Simulation summary

PdCuAl2 [Fm-3m] | PBEsol | bulk modulus 153 GPa
FrPtClF₅ [Cm, no. 8] | PBEsol | bulk modulus 9 GPa